- Hf3ZrTi4Al6 [Imm2]: TM (remark: doubtful: it includes the strain energy of another functional's geometry) formation energy referenced to the P6/mmm phases of Hf2Ti2Al3 and Zr2Ti2Al3 0.517 meV/atom